GeH₄ adsorbed on an amorphous HfO₂ surface carrying 6.7 F per nm² (coverage 0.84 per nm², intact) was studied in ωB97M-V//r²SCAN+rVV10 (remark: not checked against measurements; one small patch, and a learned potential made the glass; the surface is metastable, as it has a lower form), where its adsorption energy, negative when adsorption is favourable equals -0.54 eV.
the reaction AlH2(CH3)* → AlH2* + CH3* on Al/Ru-terminated RuAl(110) was studied in optB88-vdW//rev-vdW-DF2 (remark: this method puts whole depositions too far uphill; a bond is so stretched that an adsorbate may be little more than its pieces), where its reaction energy with each species adsorbed separately equals 0.85 eV.
The reaction Zr-O + H2S → Zr-SH + H-O of one molecule with one Zr-O bond in amorphous phase of ZrO₂ (at one 1.96 Å bond picked for a low product, with the attacked Zr bonded to 6 O, and the leaving O to 2 Zr at an angle of 146° to the bond) was studied in rev-vdW-DF2 on r²SCAN+rVV10 geometries (remark: barely checked against measurements; a learned potential made the glass; other bonds change too; probably about 0.2 eV too low, to judge by coupled cluster on molecules; the search is unsure in glasses with a metal), where its energy of the activated complex relative to the free gas and the bare glass equals 1.41 eV and its E_TS − E(lowest state of the molecule beside the bond) equals 0.52 eV.
Within r²SCAN-D4/SMD//B3LYP-D4, the oxidation of the Ge–H bond in the germanium cluster model Ge(GeH₃)₃-H by ClO⁻ in water (3 further explicit waters, etchant at 1 mol/L, one-step oxidation) (remark: this method missed its lab check) is found to have a G_rel of the reactant complex (RC) at 25 °C, with the infinitely separated reactants set to zero of 29.4 kJ mol⁻¹, a Gibbs energy of the transition state relative to the separated reactants (Ge-O forms, H-O forms, Ge-H breaks and O-Cl breaks, 25 °C) of 58.5 kJ/mol and a G_rel of the product complex (25 °C, reference: infinitely separated reactants) of -310.0 kJ mol⁻¹.